## cubic AlCuK2F6 (Fm-3m)
DFT-r2SCAN results
E_form: -3.03 eV atom⁻¹

## tetragonal NiYbBC (P4/nmm)
DFT-r2SCAN results
E_form: -0.45 eV atom⁻¹

## monoclinic Ti11Li4B6O12 (P21/m)
DFT-r2SCAN results
E_form: -2.35 eV atom⁻¹

## cubic Sn2Rb2O3 (Pm-3m)
r2SCAN+rVV10 results
E_form: -1.60 eV atom⁻¹